| formula | space group | functional | K0 [GPa] |
|---|---|---|---|
| Ba4Y2Fe2O11 | Pmc21 | r2SCAN+U | 101 |